Relaxed structures from a DFT study of a Si vacancy near the interface of HfO2/SiO2 on Si0.75Ge0.25(001) strained to Si

They can include metastable forms and reference structures, such as a clean host or a free molecule. Learned potentials proposed many of the starting structures, and made any amorphous part.

A periodic cell (Ge44H8Hf66O260Si199, charge -1, net moment 1 μB), relaxed in HSE06:
577
Lattice="10.8885 10.8885 0 -10.8885 10.8885 0 1.0626 -0.3853 38.1647" pbc="T T T"
O 2.791 2.811 0.122
Si -1.072 9.085 0.091
O 2.858 13.533 0.113
O -2.244 7.973 0.184
O -2.64 19.016 0.165
Si -1.458 20.133 0.232
Si 3.933 3.974 0.256
Si 1.852 7.536 0.273
O 0.401 8.361 0.289
Si 3.634 9.113 0.331
Si -6.781 9.368 0.296
Si 4.022 14.674 0.263
Si 2.005 17.93 0.317
Si 1.585 1.743 0.357
Si -3.502 6.967 0.445
Si 1.565 12.568 0.357
Si -3.749 17.855 0.407
Si -3.348 12.587 0.534
Si 7.473 12.687 0.526
Si -1.772 14.419 0.527
Si -1.781 3.574 0.552
Ge -8.046 10.933 1.543
Si 0.23 19.009 1.506
Si 2.76 5.68 1.609
Ge 5.422 8.122 1.575
Ge -5.19 8.182 1.6
Si -2.174 10.784 1.603
Ge 2.619 10.792 1.645
Si -5.236 13.669 1.607
Si 3.065 16.356 1.647
Si 8.45 10.908 1.657
Si 5.642 13.612 1.664
Ge -2.624 16.26 1.739
Ge 0.028 2.716 1.792
Ge 0.065 13.641 1.784
Ge -2.474 5.414 1.873
Ge 6.895 9.57 2.92
Si 4.211 12.167 2.925
Si -6.598 12.264 2.939
Ge 1.462 4.226 3.028
Si -0.912 6.937 3.037
Si -9.376 9.513 2.962
Ge -3.777 9.591 2.974
Ge 1.549 15.089 3.021
Si -1.104 17.655 2.953
Si -3.972 4.077 3.15
Si -6.503 6.793 3.061
Si 4.203 6.772 3.111
Si 1.301 9.335 3.118
Si -4.002 14.958 3.148
Si -1.166 1.251 3.19
Si -1.09 12.137 3.19
Ge 2.899 2.737 4.338
Si -7.958 8.179 4.33
Si -5.245 10.919 4.338
Ge -2.554 19.025 4.304
Si -2.569 2.687 4.448
Ge -2.472 8.115 4.408
Si 2.864 8.189 4.444
Si 5.551 10.89 4.386
Si -2.55 13.569 4.409
Ge 2.906 13.576 4.362
Si 0.175 16.384 4.439
Si -5.247 5.455 4.52
Si 0.137 5.5 4.515
Si 5.576 5.45 4.489
Si -10.651 10.815 4.47
Si 0.241 10.82 4.564
Si -6.593 9.536 5.732
Si 9.696 9.487 5.741
Si 6.937 12.22 5.744
Si 1.565 17.733 5.726
Si 1.564 1.355 5.79
Si -1.191 4.061 5.82
Si 4.222 4.083 5.789
Si -3.871 6.809 5.849
Si 1.551 6.809 5.81
Si 6.987 6.806 5.797
Si -1.191 9.514 5.837
Si 4.256 9.52 5.81
Si -3.921 12.241 5.752
Si -1.176 14.961 5.772
Si 4.238 14.968 5.768
Si 1.566 12.25 5.85
Si -7.931 10.914 7.136
Ge 8.33 10.863 7.126
Ge -5.297 13.588 7.136
Ge 5.588 13.585 7.142
Si -2.518 16.342 7.148
Ge 2.883 16.349 7.146
Ge 0.159 19.018 7.14
Si 0.188 2.701 7.174
Si -2.511 5.447 7.199
Ge 2.891 5.448 7.199
Ge 0.16 8.129 7.199
Si -5.258 8.181 7.17
Si 5.642 8.172 7.182
Ge -2.57 10.886 7.174
Si 2.944 10.915 7.197
Si 0.185 13.621 7.181
Si -1.175 1.336 8.521
Si -6.599 6.802 8.534
Ge -9.342 9.555 8.515
Si -1.175 12.253 8.538
Ge -3.916 14.993 8.536
Ge -3.923 4.096 8.553
Si 1.519 4.073 8.566
Si -1.19 6.778 8.616
Si 4.307 6.795 8.558
Si -3.917 9.521 8.577
Si 6.995 9.513 8.566
Ge 1.544 9.552 8.565
Si -6.617 12.237 8.576
Si 4.275 12.247 8.598
Si 1.52 14.993 8.555
Si -1.188 17.667 8.573
Si 2.929 2.765 9.905
Ge -7.955 8.159 9.943
Si -2.555 8.169 9.95
Si 8.351 8.164 9.938
Si -5.23 10.901 9.944
Si 0.122 10.882 9.921
Si 5.677 10.899 9.938
Si 11.017 10.867 9.905
Ge 8.339 13.561 9.949
Si 2.925 13.674 9.903
Si 0.181 16.331 9.949
Si 5.599 16.344 9.945
Si 0.186 5.425 9.961
Si 5.616 5.45 9.955
Ge 2.949 8.156 9.963
Ge -2.554 13.58 9.957
Si 1.532 1.369 11.128
Si 1.531 12.274 11.13
Si -1.208 4.09 11.284
Si -3.933 6.815 11.28
Si 1.544 6.788 11.332
Si 6.972 6.815 11.28
Si -6.546 9.539 11.285
Si 4.359 9.543 11.288
Si 9.682 9.523 11.349
Si -1.207 14.993 11.284
Si 1.535 17.688 11.327
Si 4.289 4.093 11.357
Si -1.219 9.532 11.353
Si -3.912 12.218 11.399
Si 6.985 12.212 11.401
Si 4.282 14.992 11.359
Ge 0.152 2.635 12.542
Ge -7.957 10.972 12.51
Ge 2.939 10.981 12.502
Ge 0.15 13.536 12.543
Ge -2.582 5.46 12.681
Si 2.961 5.518 12.705
Ge -5.228 8.175 12.747
Si 0.186 8.167 12.678
Ge 5.673 8.175 12.747
Ge -2.575 16.354 12.692
Si 2.953 16.415 12.703
Si 0.187 19.056 12.688
Si 8.324 10.845 12.799
Si -2.573 10.852 12.801
Si -5.25 13.606 12.767
Si 5.64 13.608 12.758
Ge 1.546 4.056 13.878
Si -9.267 9.577 13.883
Si 1.624 9.581 13.869
Ge 1.544 14.953 13.882
Si -1.171 6.834 14.064
Si -6.624 12.203 14.07
Si -1.138 12.193 14.061
Si 4.267 12.209 14.067
Si 9.753 12.186 14.064
Si 6.962 14.979 14.149
Si -1.168 17.725 14.076
Si 4.221 6.901 14.183
Si -3.925 14.981 14.155
Si 4.214 17.79 14.188
Ge -3.874 9.506 14.344
Ge 7.021 9.505 14.347
Si 2.619 2.485 15.229
Si 0 5.194 15.213
Si 2.621 13.378 15.226
Si 0.002 16.085 15.224
Si 0.532 0.165 15.303
Si -2.201 2.955 15.304
Si 3.241 8.762 15.34
Si 0.533 11.056 15.292
Si -2.199 13.845 15.312
Si -5.061 5.745 15.444
Si 5.829 5.75 15.448
Si -7.648 8.759 15.35
Si -5.852 10.407 15.389
Si 5.039 10.409 15.383
Si -2.654 7.813 15.623
Si 8.237 7.816 15.631
O 1.544 1.368 15.744
O 1.546 12.259 15.734
O -1.1 4.088 15.78
O -1.098 14.977 15.789
O -3.84 6.732 15.892
O 7.052 6.734 15.9
H 0.76 5.8 16.326
H 0.762 16.69 16.337
O 3.052 3.283 16.576
O 8.148 13.084 16.649
O 3.05 14.173 16.576
O 0.295 10.241 16.703
O -2.737 13.08 16.655
O 0.294 21.127 16.714
O 2.469 8.646 16.819
H -5.611 10.834 16.798
H 5.277 10.833 16.794
O 2.469 19.532 16.829
O 5.112 5.388 16.869
O 5.117 16.269 16.867
O -1.999 8.055 17.118
O -1.999 18.948 17.126
Si 1.27 9.359 17.669
Si 1.271 20.245 17.679
Si 2.584 3.369 18.116
Si 7.856 13.597 18.15
Si 2.582 14.259 18.116
O -4.421 14.429 18.07
O 6.465 14.42 18.079
O 1.065 3.972 18.235
O -0.85 5.906 18.17
Si -3.035 13.599 18.154
O 1.063 14.862 18.235
O -0.856 16.795 18.174
Si 5.305 4.64 18.274
Si 5.306 15.526 18.276
Si -1.104 7.494 18.354
O 0.324 8.248 18.368
Si -1.104 18.383 18.36
O 0.327 19.132 18.377
O -1.668 3.466 18.634
O -1.669 14.353 18.639
O -8.224 12.784 18.746
O 2.664 12.786 18.747
O 3.819 4.204 18.785
Si -0.39 4.481 18.802
O -8.935 10.255 18.841
O 1.953 10.257 18.832
O 3.818 15.095 18.785
Si -0.392 15.369 18.804
O -3.428 12.381 19.116
O 7.476 12.371 19.107
O -4.956 5.566 19.449
O 5.929 5.567 19.45
Si -8.835 11.636 19.68
Si 2.051 11.635 19.677
O -1.875 7.741 19.788
O -1.874 18.633 19.795
O 0.547 12.143 20.045
O 0.552 1.256 20.052
O -4.233 10.072 20.134
O 6.664 10.069 20.129
O -0.179 4.707 20.376
Si -3.367 11.433 20.406
Si 7.529 11.43 20.401
O -0.178 15.598 20.378
O -1.777 11.139 20.612
O 9.119 11.135 20.617
Si -4.516 5.186 20.961
O -7.972 11.463 21.029
O 2.911 11.462 21.027
Si -4.517 16.073 20.961
Si -0.506 1.024 21.221
O -3.075 4.533 21.247
Si -0.511 11.912 21.215
O -3.077 15.421 21.245
Si -1.696 7.981 21.382
Hf 5.994 8.791 21.449
Si -1.696 18.871 21.388
Hf -4.898 8.793 21.456
O -5.621 15.05 21.598
O 5.268 15.052 21.597
O -4.521 6.657 21.663
O 6.368 6.656 21.663
O 3.241 5.762 21.831
O -0.537 8.94 21.771
O -3.832 12.098 21.794
O 7.06 12.101 21.784
O 3.238 16.651 21.834
O -0.539 19.83 21.785
Hf -1.185 4.457 21.986
O -6.743 8.23 22.04
O 4.15 8.229 22.046
Hf -1.187 15.346 21.985
O -0.863 2.407 22.062
O -0.866 13.296 22.058
O -1.577 6.57 22.23
O -3.043 8.553 22.198
O 7.844 8.553 22.201
O -1.579 17.457 22.232
O 2.844 3.149 22.334
O 1.553 7.708 22.308
O 2.843 14.04 22.333
O 1.551 18.597 22.316
Si 3.877 4.371 22.356
Si 3.878 15.261 22.356
O 0.149 0.277 22.502
Si 3.011 7.191 22.532
O 0.145 11.164 22.494
Si 3.011 18.081 22.534
O -5.48 10.257 22.737
O 5.412 10.258 22.727
Hf -7.759 11.926 22.936
Hf 3.128 11.925 22.935
O 0.381 4.801 23.311
Hf 0.692 9.236 23.287
O 0.379 15.694 23.307
Hf 0.694 20.126 23.296
O -8.297 9.96 23.448
O 2.588 9.958 23.441
Hf -3.317 6.633 23.484
Hf -3.319 17.52 23.485
Hf -4.317 11.736 23.684
Hf 6.573 11.741 23.672
O -6.005 12.825 23.735
O 4.888 12.831 23.722
O 1.58 1.821 23.884
O 1.575 12.709 23.877
O 3.832 4.603 24.01
O -4.425 5.01 23.987
O 3.834 15.491 24.01
O -4.427 15.895 23.983
Hf -0.456 1.544 24.116
O -2.041 4.865 24.107
Hf -0.46 12.433 24.109
O -2.043 15.754 24.108
O 3.344 7.211 24.203
O -5.014 7.609 24.205
O 5.875 7.607 24.208
O -2.491 12.873 24.16
O 8.402 12.873 24.161
O 3.345 18.103 24.206
Hf 1.837 3.83 24.34
Hf -6.449 9.195 24.289
Hf 4.442 9.194 24.276
Hf 1.834 14.72 24.332
O 0.568 7.827 24.815
O 0.568 18.719 24.825
Hf -0.47 6.034 24.887
O -2.168 7.439 24.941
O -0.26 10.611 24.887
O 10.639 10.614 24.901
Hf -0.469 16.923 24.886
O -2.164 18.331 24.937
O 6.217 10.16 25.042
O -4.675 10.156 25.054
Hf 5.036 5.917 25.152
O -7.181 11.22 25.231
O 3.707 11.229 25.207
Hf -3.397 14.497 25.174
Hf 7.494 14.498 25.175
Hf 5.035 16.808 25.15
O 0.113 3.063 25.425
O 0.11 13.957 25.414
O 1.371 5.487 25.615
O 1.37 16.374 25.611
O -4.32 12.566 25.687
O 6.569 12.569 25.679
Hf -6.357 13.075 25.87
Hf 4.532 13.084 25.857
O 2.708 13.897 26.047
O 2.71 3.008 26.057
O -5.31 14.896 26.092
O 5.58 14.898 26.09
Hf 2.155 7.318 26.164
O -7.183 8.773 26.188
O 3.704 8.781 26.175
Hf 2.152 18.204 26.173
O -4.197 6.271 26.489
O 6.699 6.265 26.483
O 3.752 6.027 26.669
O -2.288 9.767 26.676
O 8.607 9.773 26.678
O 3.749 16.914 26.667
O -1.106 5.997 26.764
O -1.104 16.889 26.763
Hf -2.594 7.583 26.941
Hf 8.302 7.581 26.935
Hf -0.371 10.433 26.942
Hf -4.07 10.645 26.916
Hf 6.824 10.656 26.9
O 1.458 0.772 27.023
O 1.272 9.124 27.016
Hf 10.527 10.426 26.956
Hf 3.011 10.48 27.05
O 1.446 11.666 27
O 1.281 20.009 27.036
O -2.907 3.755 27.07
Hf -7.87 10.468 27.077
O -2.906 14.644 27.067
O -0.958 1.455 27.209
O -0.969 12.349 27.19
Hf 0.939 2.71 27.329
Hf 0.933 13.603 27.318
O -6.197 11.784 27.509
O 4.686 11.791 27.491
O -4.389 8.825 27.722
O 6.499 8.827 27.692
Hf -4.378 4.923 28.058
Hf -4.38 15.806 28.056
O 1.953 6.914 28.221
O -0.919 7.935 28.174
O 1.939 17.788 28.226
O -0.914 18.827 28.176
O -3.631 12.028 28.341
O 7.258 12.038 28.331
O -0.505 3.913 28.358
O -0.507 14.806 28.355
O 2.237 3.797 28.485
Hf -2.019 13.387 28.534
Hf 8.872 13.387 28.542
O 2.241 14.673 28.475
O -5.982 14.57 28.63
O 4.911 14.577 28.629
Hf 3.379 5.476 28.662
O -2.865 6.176 28.704
Hf 3.378 16.355 28.655
O -2.866 17.067 28.701
Hf -0.934 5.855 28.901
Hf -0.933 16.748 28.907
O -5.674 6.399 29.004
O 5.225 6.401 28.997
O -8.112 9.712 29.038
O 2.758 9.74 29.007
O -0.276 10.334 29.016
O 10.626 10.328 29.034
Hf 0.829 8.517 29.117
Hf 0.833 19.397 29.14
Hf -5.294 12.77 29.368
Hf 5.602 12.78 29.364
O 0.929 1.872 29.519
Hf 5.784 8.342 29.52
O 0.915 12.759 29.505
Hf -5.128 8.337 29.554
O -3.592 14.354 29.564
O 7.302 14.358 29.573
O -5.484 10.487 29.815
O 5.413 10.503 29.788
O 3.731 12.412 30.041
O -7.159 12.396 30.057
O 0.192 6.927 30.247
O 0.176 17.824 30.269
Hf 2.365 2.975 30.369
O -1.624 12.76 30.419
O 9.273 12.757 30.425
Hf 2.347 13.861 30.362
O 2.913 5.099 30.546
O -3.519 8.206 30.531
O 7.395 8.247 30.508
O 2.884 15.994 30.533
Hf 3.609 10.389 30.646
Hf -7.28 10.365 30.692
Hf -0.001 11.374 30.738
Hf 10.9 11.376 30.745
O -1.331 4.646 30.918
O -1.341 15.534 30.911
O 4.403 8.489 30.984
O 0.896 9.359 31.019
O 0.909 20.243 31.047
O -6.474 8.482 31.063
O -5.038 13.387 31.405
O 5.857 13.389 31.407
Hf -2.957 14.121 31.556
Hf 7.937 14.129 31.569
O 1.94 11.753 31.741
O 1.953 0.839 31.763
O 1.077 3.672 31.83
O 1.062 14.572 31.826
Si -0.29 4.483 32.133
Si -3.159 8.389 32.094
Si 7.728 8.417 32.077
Si -0.308 15.378 32.131
O 3.514 3.379 32.234
O 3.514 14.28 32.213
O -3.809 15.809 32.224
O -3.801 4.913 32.273
O -1.701 7.812 32.311
Hf 0.291 7.844 32.264
O -1.708 18.734 32.338
Hf 0.281 18.752 32.312
O 2.414 7.203 32.379
O -1.008 11.008 32.434
O 9.887 10.985 32.435
O 2.404 18.096 32.425
O -3.395 9.934 32.474
O 7.476 9.953 32.478
Hf 2.539 5.184 32.642
Hf 2.515 16.07 32.624
Si -6.053 13.481 32.685
Si 4.83 13.491 32.678
O 0.382 5.794 32.782
O 3.222 9.851 32.779
O -3.085 12.585 32.78
O 7.82 12.59 32.789
O 0.352 16.696 32.774
O -4.356 7.579 32.926
O 6.514 7.591 32.871
O -7.672 9.833 32.864
Hf 4.092 7.968 33.031
O -6.631 11.997 33.037
O 4.247 12.011 33.028
O 4.747 5.961 33.069
Hf -6.827 7.945 33.135
Si -2.478 11.134 33.088
Si 8.421 11.134 33.091
Si 2.742 11.36 33.126
O 4.746 16.841 33.115
O -1.106 3.57 33.231
Si 6.391 5.942 33.228
Si -8.14 11.356 33.156
O -1.118 14.461 33.232
Si -4.495 5.935 33.279
O 0.275 8.763 34.009
O -5.458 14.192 34.023
O 5.414 14.193 34.025
O 0.289 19.596 34.103
O 1.922 11.642 34.449
O 1.919 0.773 34.467
O 2.579 5.273 34.605
O 2.445 16.087 34.578
O -3.693 16.734 34.637
O -3.702 5.834 34.7
O 8.278 10.948 34.709
O -2.654 10.954 34.705
Si -0.897 3.419 34.897
O 3.445 7.767 34.882
Si -0.901 14.297 34.897
O 3.419 18.493 34.982
O 0.633 2.88 35.233
O 0.623 13.74 35.227
O -1.617 7.455 35.335
O -1.242 4.899 35.418
Si -0.128 8.14 35.43
O -2.089 13.367 35.427
O 8.8 13.376 35.418
O -1.258 15.776 35.426
O -1.628 18.328 35.399
O 3.481 2.518 35.488
Si 2.516 6.592 35.539
O 3.477 13.381 35.493
Si 5.1 13.643 35.549
Si -0.14 19.008 35.537
Si 1.955 1.937 35.607
Si -2.374 6.056 35.627
O 6.199 12.429 35.642
Si 1.949 12.798 35.6
Si -5.788 13.693 35.562
Si -2.402 16.926 35.617
Si 2.444 17.331 35.608
O 0.956 6.977 35.705
Si -3.084 12.117 35.742
Si 7.81 12.117 35.724
O -4.687 12.484 35.712
O 0.937 17.856 35.875
O -0.063 9.186 36.684
O 5.418 14.607 36.821
O -5.517 14.708 36.804
O -0.108 20.058 36.798
O 3.02 6.292 37.042
O 1.866 1.239 37.058
O -2.915 6.013 37.148
H 5.132 9.143 37.132
O 1.849 12.098 37.05
O -3.035 16.845 37.102
O 2.847 16.757 37.071
H -5.123 9.558 37.224
O -2.754 11.625 37.23
O 8.11 11.669 37.23
H -0.24 3.605 37.382
H -0.226 14.451 37.361
O -6.837 7.875 38.024
